Experiment gives IrSb3 (Im-3) a density of 9.35 g/cm³ (skutterudite). According to r2SCAN+rVV10, IrSb3 [Im-3] has a mass density of 9.23 g cm⁻³, a formation energy with respect to competing phases of -64 meV atom⁻¹ and a cohesive energy of the solid of 4.38 eV per atom. At the r2SCAN+rVV10 level, Cs2NaAs [P6_3/mmc] shows an enthalpy of formation of -0.49 eV per atom. According to r2SCAN+U, Cr8PaSn8As7O48 [Cmm2] has an enthalpy of formation of -1.95 eV per atom. At the r2SCAN+rVV10 level, BaCuN(101) [P4_2/mmc] shows an E_surf of 0.85 J m⁻². At the DFT-HSE06 level, Ba3Pb2TiO9 [P-3m1] shows a calculated lowest direct bandgap of 2.22 eV, a calculated energy gap including spin-orbit interaction of 2.15 eV, a mass density of 7.79 g cm⁻³ and a formation energy with respect to competing phases of 12 meV atom⁻¹. At the DFT-r2SCAN level, Ta7Rh24Pt9 [P-6m2] (no spin) shows an enthalpy of formation of -0.46 eV per atom. According to DFT-r2SCAN, defect chalcopyrite HgGa2S4(103) [I-4] has an E_surf of 0.54 J m⁻². At the r2SCAN+rVV10 level, LaMg3Sb3 [R-3] shows a net spin moment of 0.00 μB per atom. At the DFT-r2SCAN level, the (10-11) surface of Co2SbAs [P-6m2] (remark: on the first side of (10−11), next to Co) shows a r2SCAN H2* dissociation barrier of 0.32 eV and an E_ads(dissociated H2, adjacent fragments, r2SCAN) of -0.40 eV. According to r2SCAN+rVV10, Ba4Sb2Te(10-1) [Cc] (remark: perhaps lowered by a distortion) has an E_surf of 0.63 J m⁻². According to DFT-r2SCAN, MnZrO4 [P2/c] has a largest atomic magnetic moment of 2.40 Bohr magnetons, a magnetic polarization J of 0.00 T and an E(lowest non-FM order) − E(FM) of -38 meV per magnetic atom. According to band alignment (HSE06, as a correction to r2SCAN), Sc2HfO5(10-1) [C2/c] (against: GaAs) (remark: about 0.6 eV more on a face of like energy) has a conduction-band discontinuity ΔE_C with respect to GaAs (HSE06 hybrid functional) of 1.79 eV. According to DFT-r2SCAN, YBi2Cu3O3Se3 [Pmmn] has an enthalpy of formation of -1.21 eV per atom. At the DFT-r2SCAN level, CsMg4B3N6 [P21/c] shows a mass density of 2.57 g cm⁻³, a formation energy with respect to competing phases of 24 meV atom⁻¹ and a cohesive energy of the solid of 4.93 eV per atom. At the r2SCANh level, LiLa7Ta7IO32 [P1] shows a formation energy with respect to competing phases of 17 meV atom⁻¹. According to DFT-r2SCAN, TlNbO4 [C2/c] has a K_0 of 123 GPa.